Task: estimate the r2SCAN result for Na2H3CO4F [P21/m].
Answer: atomic volume 9.6 A^3/atom